Computed values

At the DFT-PBE level, LaLuNi2O6 (Imm2, #44) (ferromagnetic) shows a density of states within about 0.2 eV of the Fermi level of 0.163 states/eV per atom, a spin polarisation near the Fermi level of 30.22 % and a largest spin moment on one atom of 0.822 μB.
At the DFT-PBE level, NiHgF3 (Pm-3m, #221) shows a formation energy of -1.3 eV/atom.
At the r2SCAN+rVV10 level, InGaNAs (P3m1, #156) shows a density of states within about 0.2 eV of the Fermi level of 0.089 states/eV per atom.
At the rVV10 level, TiPtSe4 (P2/m, #10) shows a bulk modulus of 41 GPa.
At the DFT-PBEsol level, L10 AgAu (P4/mmm, #123) (+1% uniaxial deformation along [100]) shows a volume of 17 Å³/atom.
At the EAM (force field) level, CuCoPtNi (Pmmm, #47) shows a shear modulus (Hill average) of 58.59 GPa and a Young's modulus (Hill average) of 159.3 GPa.
According to DFT-PBE, CuGaSTe (Pm, #6) has a density of 4.497 g/cm³, a mean distance to the nearest neighbour of 2.400 Å, a lattice constant a of 6.369 Å, a lattice constant b of 3.843 Å, a lattice constant c of 8.957 Å and a β of the conventional cell of 99.32 °.
According to DFT-r2SCAN, ordered In0.75Ga0.25As0.25Sb0.75 (Amm2, #38) has a formation energy of -0.3 eV/atom.
According to PET-OMAD-S+D3(BJ) (machine-learned potential), ordered Ge0.5Si2.5N4 (Pm, #6) has a volume of 11 Å³/atom.
At the DFT-PBE level, a sheet of FeOCl (remark: not the ground state) shows a density of states within about 0.2 eV of the Fermi level of 0.933 states/eV per atom, a spin polarisation near the Fermi level of -46.53 % and a largest spin moment on one atom of 3.396 μB.
According to DFT (LDA), AsP2 (C2/m, #12) has a density of states within about 0.4 eV of the Fermi level of 0.356 states/eV per atom.
According to PET-OMat-S (machine-learned potential), HfW2Ge3Si3 (I4mm) has a formation energy of -0.2 eV/atom.
At the PBEsol+D3(BJ) level, ordered In0.25Ga0.25Al0.5Sb (P3m1, #156) (P3m1 ordering, 30% unlike pairs) (remark: doubtful: so small a gap may close between the k-points) shows a calculated band gap of 0.0 eV.
At the DFT-PBEsol level, rock-salt SrTe (Fm-3m) (+1.6% biaxial strain in the (001) plane) shows a hole mass (harmonic mean over directions) of 0.335 m_e, an energy relative to the unstrained cell of 5.175 meV/atom and a mean in-plane stress, positive in tension of 1.358 GPa.
According to optB88-vdW, ordered Sn0.5Ge0.5S0.5Se0.5 (P21/m, #11) (-1.5% (001) biaxial strain) has a calculated band gap of 0.4 eV.
According to DFT-PBEsol, PbSrTi2O6 (Amm2) (on the lattice of BaSrTi2O6) has a mean distance to the nearest neighbour of 2.019 Å and a mean distance from the Pb site to its 12 nearest neighbours of 2.828 Å.